DFT results

Compound	Space group	System	Method	Remark	Result
amorphous multicomponent oxide with In, Ga and Zn cations in a mole ratio of 1:4:1	-	O atom (bonded to 1 In and 2 Ga; 3.56 Å from the defect) at an O vacancy holding two H (charge +2; as one H on metal and a hydroxyl; the missing O was bonded to 3 Ga; nearest metals Ga at 1.8 Å, Ga at 2.4 Å, Ga at 2.8 Å, Ga at 2.9 Å and Ga at 3.1 Å)	r2SCAN	not checked against measurements; a learned potential made the glass; without the cell's charged background, about 0.2 eV higher per unit of positive charge; with the core hole its sign may differ	O 1s binding energy shift in the initial-state approximation, relative to the O mean in the pristine film 0.51 eV; O 1s BE shift (initial state only, same atom, defective minus pristine) 0.09 eV
attack of OH⁻ on Si(OH)<sub>2</sub>F-CH<sub>2</sub>SiH<sub>3</sub> (a cluster representing SiC or SiCO) with Si–C cleavage in water	-	3 further explicit waters, etchant at 1 mol/L, associative path	PBE0-D3(BJ)/SMD//B3LYP-D4	this method missed its lab check	relative Gibbs energy of the pre-reactive complex (25 °C, separated reactants as zero) -21.3 kJ/mol; Gibbs energy change at 25 °C on going from the separated reactants to transition state 1 (Si-O formation accompanied by 2 H transfers) 39.3 kJ/mol; ΔG(INT) vs. separated reactants (adduct, 25 °C) 6.5 kJ/mol; Gibbs free energy change ΔG on going from the separated reactants to the second TS (Si–C scission and hydrogen transfer) at 25 °C 95.0 kJ/mol; G(product complex) − G(separated reactants) at 25 °C -91.8 kJ/mol
Sb interstitial in carbon-doped oxide (SiCOH) with CH3:Si = 2:3	-	charge +1, mean over cells' lowest sites	r2SCAN	this method missed its lab check; the glass is a bond-switching model	first-neighbour distance of the Sb atom 1.71 Å
dissociative ionization of gaseous PtCl by electron impact to form Pt⁺ + Cl + 2 e⁻	-	-	ωB97M-V//ωB97X-D3(BJ)	not checked against measurements	thermochemical onset at 0 K 12.07 eV
the reaction SiH2OH* → SiH2* + OH* on Ru(10-15)	-	-	harmonic transition-state theory on r2SCAN+rVV10//rev-vdW-DF2	the same calculation in rev-vdW-DF2 missed its lab check on barriers; a bond is so stretched that an adsorbate may be little more than its pieces; the barrier may be far too high, as the path may not begin at the reactant's lowest pose	log10(k<sub>f</sub>/s⁻¹) at 200 °C 0.3; log10(k<sub>f</sub>/s⁻¹) at 300 °C 2.4; log10(k<sub>f</sub>/s⁻¹) at 400 °C 3.9
S_W in free-standing monolayer 2H-WS<sub>2</sub>	-	-	HSE06	such values missed their lab check	(0/1+) charge transition level above the VBM 0.23 eV; (0/1+) charge transition level below the CBM 2.13 eV; vacuum-aligned ε(+1/0) -5.88 eV; (1−/0) charge transition level above the VBM 1.62 eV; (1−/0) charge transition level below the CBM 0.74 eV; vacuum-aligned ε(0/-1) -4.49 eV
m-zirconium(IV) oxide	-	native zirconium interstitial (Zr<sub>i</sub>), charge +3, spin 1/2, about C1 symmetry, nucleus: Zr with 7 O at 2.01 to 2.26 Å, 2.96 Å from the atom with the most spin	HSE06	hardly checked against measurements for such a metal; the orbital term is left out, and may be large; the isotropic part lacks core polarization	anisotropic component (A∥ − A<sub>iso</sub>)/2 of the ⁹¹Zr hyperfine tensor -1.17 MHz
vacuum-separated HfO<sub>2</sub> (101) slab containing 8 cation planes and constructed from the non-centrosymmetric orthorhombic structure (space group Pca2_1)	-	polar axis c, at -3% biaxial strain, bare, faces named by its polarization as cut	r2SCAN+rVV10	not checked against measurements; the film left that phase as it relaxed, and what it became depends on the search	average M–O_2c bond length on the negative polar face 2.03 Å; mean Bader charge on O atoms coordinated to 2 cations on the negatively poled surface -1.27 e; average M–O_3c bond length on the negative polar face 2.14 Å; mean Bader charge on O atoms coordinated to 3 cations on the negatively poled surface -1.31 e
a-InGaZnO<sub>4</sub> (low density, 5.24 g/cc)	-	O atom (bonded to 1 In and 2 Zn; 3.42 Å from the defect) at an O vacancy (charge +2; the missing O was bonded to 2 In and 2 Zn; nearest metals Zn at 2.3 Å, In at 2.5 Å, Zn at 3.1 Å, Ga at 3.3 Å and In at 3.3 Å)	HSE06 on r2SCAN geometries	such values missed their lab check; a learned potential made the glass	¹⁷O quadrupolar coupling constant C_Q 5.63 MHz
amorphous In<sub>2</sub>O<sub>3</sub> (a-In<sub>2</sub>O<sub>3</sub>)	-	O atom (bonded to 3 In; to 4 In without the defect; 3.16 Å from the defect) at an O vacancy (charge +2; the missing O was bonded to 3 In; nearest metals In at 2.1 Å, In at 2.5 Å, In at 3.3 Å, In at 3.4 Å and In at 3.5 Å)	r2SCAN	not checked against measurements; a learned potential made the glass; includes a lasting rearrangement of the glass; without the cell's charged background, about 0.2 eV higher per unit of positive charge; with the core hole its sign may differ	O 1s binding energy shift in the initial-state approximation, relative to the O mean in the pristine film 0.61 eV; O 1s BE shift (initial state only, same atom, defective minus pristine) 0.27 eV
LaPdSb	P6<sub>3</sub>/mmc	r2SCAN structure	LAK	without dispersion, so weakly bound layers or chains may lie too far apart	ballistic conductance per unit area across the (0001) plane 0.0279 ×10¹⁵ S/m²; ballistic conductance per unit area across the (10-10) plane 0.0650 ×10¹⁵ S/m²; ballistic conductance per unit area across the (11-20) plane 0.0659 ×10¹⁵ S/m²; ballistic conductance per unit area across the (10-11) plane 0.0600 ×10¹⁵ S/m²
the aqueous conversion of [Ti(C2O4)2(OH)2]²⁻ (distorted octahedral, singlet, ligand bound by 4 carboxyl O) to [TiO(C2O4)2(H2O)2]²⁻ (pentagonal bipyramidal, singlet, ligand bound by 4 carboxyl O)	-	balanced by liquid water; ligand, in any protonation state: oxalate	LC-ωPBE-D3(BJ)/SMD//B3LYP-D4 with no outer waters	not checked against measurements	change in standard Gibbs free energy at 25 °C 32.1 kJ/mol
gas-phase ion-pair formation e⁻ + IrCp(thf) → IrCp⁻ + THF⁺ + e⁻	-	thf: tetrahydrofuran	B2GP-PLYP-D3(BJ)//ωB97X-D3(BJ)	not checked against measurements; a ground state's spin is unsure	thermochemical onset at 0 K 9.50 eV
adsorbed P atoms on the Ni-terminated δ-Ni<sub>2</sub>Si(100) facet (b < a < c setting)	-	1.05 nm² cell	rev-vdW-DF2	-	Φ at 7.6 adsorbates per nm² 5.11 eV; Δq<sub>Bader</sub> per adsorbate (mean, negative for electron gain) at 7.6 nm⁻² -0.18 e; Φ at 9.6 adsorbates per nm² 5.18 eV; Δq<sub>Bader</sub> per adsorbate (mean, negative for electron gain) at 9.6 nm⁻² -0.12 e; Φ at 13.4 adsorbates per nm² 4.88 eV; Δq<sub>Bader</sub> per adsorbate (mean, negative for electron gain) at 13.4 nm⁻² -0.12 e
bare (110) face of molybdenum	-	reaction Mo(CO)6 → Mo(CO)5* + CO* at a full inhibitor layer of 2,2,6,6-tetramethyl-3,5-heptanedione (enol) (bound by Hthd → C11H19O2* + ½ H2; 1.3 per nm²), less one molecule per cell,, 1.54 nm² cell	r2SCAN+rVV10	not checked against measurements; from a constrained structure, not a true saddle	ΔE<sub>TS</sub> (vs. separated reactants) -5.36 eV; E<sub>a</sub> from the adsorbed state 0.04 eV; shift of the transition-state energy by the inhibitor, inhibited less uninhibited surface, each at its best site -0.04 eV
c-elemental silicon	-	carbon–oxygen defect pair (C<sub>Si</sub>–O<sub>i</sub>), charge 0, Cs symmetry, atom: the defect's C, with 4 Si as neighbours	r2SCAN	-	Einstein frequency along the stiffest axis (all other atoms fixed) 635 cm-1; ν̃_E (intermediate-stiffness axis, all other atoms fixed) 573 cm-1; ν̃_E (softest axis, all other atoms fixed) 530 cm-1
gas-phase dissociative ionization e⁻ + InHEt → InH⁺ + C2H5 + 2 e⁻	-	-	CCSD(T)//ωB97X-D3(BJ)	not checked against measurements	thermochemical onset at 0 K 8.91 eV
clean C54-TiSi<sub>2</sub>(001)	-	reaction [C6H6N]* + MoCl5 → Cl* + [C6H6N]MoCl4 at a full inhibitor layer of aniline (bound by aniline → C6H6N* + H*; 4.5 per nm²), 1.57 nm² cell, gas at 10 Pa	transition-state theory on r2SCAN+rVV10	not checked against measurements; from a constrained structure, not a true saddle; the adsorbed precursor is ionized, so this holds only at about one per cell; the slab has a lower form; with estimated vibrations	Arrhenius activation energy of the reaction from the adsorbed state at 400 °C 1.72 eV; log10 of the attempt frequency for reaction from the adsorbed state in s⁻¹ at 400 °C 12.6; log10 of the first-order rate constant for reaction of the adsorbed species, in s⁻¹, at 400 °C -0.2
amorphous multicomponent oxide with In, Ga and Zn cations in a mole ratio of 3:1:2	-	O atom (bonded to 3 In and 1 Ga; 2.48 Å from the defect) at interstitial H (charge -1; as H on metal; nearest metals Ga at 1.8 Å, In at 1.8 Å, Zn at 2.9 Å, In at 3.0 Å and In at 3.3 Å)	HSE06 on r2SCAN geometries	such values missed their lab check; a learned potential made the glass; usually not the lowest form at this charge	¹⁷O quadrupolar coupling constant C_Q -2.37 MHz
Pt	Fm-3m	H migration by the interstitial mechanism, no tunneling	PBEsol + harmonic transition-state theory on rescaled r2SCAN geometries and vibrations	the same calculation in r2SCAN missed its lab check on activation energies; run without spin, though r2SCAN would give the crystal moments; rough, as the barrier is comparable to kT	base-10 logarithm of the diffusivity D (m²/s) at 100 °C -8.7; base-10 logarithm of the diffusivity D (m²/s) at 400 °C -8.0; base-10 logarithm of the diffusivity D (m²/s) at 800 °C -7.6; activation energy for diffusion from the Arrhenius slope at 400 °C 0.12 eV; log₁₀[D₀/(m² s⁻¹)] at 400 °C -7.1
the reaction Ti(NH2)(Cp)* → Ti(NH2)* + (Cp)* on N/Ti-terminated TiN(100)	-	-	harmonic transition-state theory on RPBE//rev-vdW-DF2	-	log10(k<sub>f</sub>/s⁻¹) at 200 °C -11.5; log10(k<sub>f</sub>/s⁻¹) at 300 °C -7.1; log10(k<sub>f</sub>/s⁻¹) at 400 °C -4.0; log10(k<sub>rev</sub>/s⁻¹) at 300 °C, per site at unit coverages 11.1
2H-MoS2 (P63/mmc) with Re on 12.5% of the Mo sites (2.3×10²¹ cm⁻³)	-	bulk layered crystal, periodic array of neutral dopants, at the undoped r2SCAN+rVV10 lattice, no spin-orbit coupling	LAK on r2SCAN+rVV10 geometries	not checked against measurements	ratio of free-electron concentration to dopant concentration 1
CH3C(CH)N* → CH3C(C)N* + H* on Al/Ni-terminated NiAl(110)	-	-	RPBE//rev-vdW-DF2	not checked against measurements	surface reaction energy ΔE, each adsorbate in its own cell 0.57 eV
gaseous BeCl2	-	name: beryllium dichloride	ωB97X-D3(BJ)	-	center–ligand internuclear distance R(Be–Cl) 1.803 Å; bond angle ∠(Cl–Be–Cl) 180 deg